InGaZnO4 in P2/m, Li on Zn's site next to N on O's site, Ga and Zn ordered in rows, charge +3, spin 1/2, on the O site with 2 Ga and 2 Zn at a mean 1.99 Å, about C1 symmetry, nucleus: Li with 2 O at 1.74 to 1.80 Å, 1 N at 1.86 Å and 1 Ga at 2.59 Å, part of the defect, 1.86 Å from the atom with the most spin | hybrid DFT (HSE06) | isotropic ⁷Li hyperfine coupling a 23.2 MHz | axial ⁷Li hyperfine coupling b (A∥ = a + 2b) 4.66 MHz | quadrupole coupling eQVzz/h of ⁷Li -0.35 MHz | field-gradient asymmetry η 0.57 | net spin on the atom (in its Voronoi cell) 0.026 electrons | net s spin on the atom (in its PAW sphere) 0.003 electrons